formula, space group, case, method, surface energy [J/m2]
Ti5GeSi2, I4/mcm, (112) surface, r2SCAN, 2.1
MnPtBe₂ (100) surface, #225, -, r2SCAN, 2.0
ErPt₅ (101̄0) surface, #191, -, r2SCAN, 1.5
monoclinic vanadium sesquioxide (010) surface, -, -, r2SCAN+U+rVV10, 1.8
A15 Ti₃Ir (210) surface, -, -, r2SCAN, 2.2
orthorhombic sodium tantalate (001) surface, #62, -, r2SCAN, 1.2
witherite (BaCO3), Pnma, (101) surface, r2SCAN+rVV10, 0.6
Rb2CrO4, Pnma, "(010) surface, no spin", r2SCAN+rVV10, 0.4
NaCd₄As₃ (101̄4) surface, #166, -, r2SCAN, 0.4
Hg3Cd8WTe12, P1, (111) surface, r2SCAN+rVV10, 0.3
Sc5Zr3N8, R-3m, (01-12) surface, r2SCAN+rVV10, 1.8
rocksalt yttrium bismuthide (100) surface, #225, -, PBEsol, 0.6